| formula | symmetry | system | functional | work function [eV] |
|---|---|---|---|---|
| CrMnSe4 | P2/m | sheet, 2 layers | LDA | 5.71 |
| Sc2TeS | R3m | (11-20) facet, 7.5 Å thick layer | r2SCAN | 3.45 |
| ScZrN2 | R-3m | (11-20) facet, 9.6 Å thick layer | HSE06 | 2.21 |
| YScSb2 | Pmmn | (100) facet, 8.4 Å thick layer | r2SCAN | 4.08 |